DFT results

Crystal	Case	Theory	Remark	Isotropic ¹⁷⁷Hf hyperfine coupling a [MHz]	Axial ¹⁷⁷Hf hyperfine coupling b (A∥ = a + 2b) [MHz]
m-hafnium(IV) oxide	N atom occupying an O lattice site paired with F at an interstitial site, charge -1, spin 1/2, on the O site with 3 Hf at a mean 2.08 Å, about C1 symmetry, nucleus: Hf with 6 O at 2.07 to 2.31 Å, 1 N at 2.10 Å and 1 F at 2.25 Å, 2.1 Å from the atom with the most spin	HSE06	this charge is never the stable one; the isotropic part lacks core polarization	3.77	2.32